Computed values

r2SCAN run on Pt9Ag17As (R3m), (0001) surface finished: surface energy per unit area = 0.97 J m-2
r2SCAN run on (112̄0)-oriented Ga₂CoZr₆ surface (P6̄2m, No. 189) finished: surface energy per unit area = 1.68 J m-2
r2SCAN run on lakargiite (ZrCaO₃), (1 0 0) facet finished: surface energy per unit area = 1.39 J m-2
r2SCAN run on (0 0 1)-oriented Nd₃Si₆N₁₁ surface (P4bm, No. 100) (remark: may be polar) finished: surface energy per unit area = 2.23 J m-2
r2SCAN run on (21̄1̄3)-oriented RhTa₈ surface (R3̄, No. 148) finished: surface energy per unit area = 2.64 J m-2
r2SCAN+rVV10 run on (0 1 0)-oriented NdTe₂Se surface (Cmcm, No. 63) finished: surface energy per unit area = 0.19 J m-2
r2SCAN run on (0 1 3)-oriented NiNd₂BaO₅ surface (Immm, No. 71) finished: surface energy per unit area = 0.95 J m-2
r2SCAN run on (101̄1)-oriented Rh₄Cr₂C surface (P3̄m1, No. 164) finished: surface energy per unit area = 2.10 J m-2
r2SCAN run on (0 1 1)-oriented UCaSr₂O₆ surface (P2₁/c, No. 14) finished: surface energy per unit area = 1.09 J m-2
r2SCAN run on (101̄0)-oriented Hg₂Pd₃K surface (P6/mmm, No. 191) finished: surface energy per unit area = 0.79 J m-2
r2SCAN run on (3 1 2̄)-oriented ScPr₇Cs₂₄O₂₄ surface (Cm, No. 8) finished: surface energy per unit area = 0.22 J m-2
r2SCAN run on (112̄3)-oriented Co₃Y₂Si surface (R3̄m, No. 166) finished: surface energy per unit area = 1.44 J m-2
PBEsol run on (0 0 1)-oriented Ag₃Ti surface (P4/nmm, No. 129) finished: surface energy per unit area = 1.05 J m-2
r2SCAN run on LiVO3 (P-1), (100) surface finished: surface energy per unit area = 0.32 J m-2
r2SCAN run on (101̄1)-oriented Y₂CuGeBi surface (P6₃/mmc, No. 194) finished: surface energy per unit area = 1.14 J m-2
r2SCAN run on (1 2 1)-oriented Ga₂Te₅ surface (I4/m, No. 87) finished: surface energy per unit area = 0.24 J m-2
r2SCAN run on (0 0 1)-oriented Pd₃Se surface (Cmcm, No. 63) finished: surface energy per unit area = 0.80 J m-2
r2SCAN run on Gd3Pd6Ga2 (Im-3m), (310) surface finished: surface energy per unit area = 1.38 J m-2
r2SCAN run on (112̄2)-oriented Pb₃InZr₅ surface (P6₃/mcm, No. 193) finished: surface energy per unit area = 1.32 J m-2
r2SCAN+rVV10 run on (1 1 0)-oriented AlLa₃O surface (Pm3̄m, No. 221) finished: surface energy per unit area = 1.31 J m-2
r2SCAN run on (0 0 1)-oriented Y₃Si₆N₁₁ surface (P4bm, No. 100) (remark: may be polar) finished: surface energy per unit area = 2.26 J m-2
r2SCAN run on (2 1 1)-oriented ZnMo₂₄W₇ surface (Fm3̄m, No. 225) finished: surface energy per unit area = 3.22 J m-2
r2SCAN run on (3 0 1)-oriented TiB surface (Pnma, No. 62) finished: surface energy per unit area = 3.27 J m-2
r2SCAN run on Y2MgCu2 (P4/mbm), (001) surface finished: surface energy per unit area = 1.18 J m-2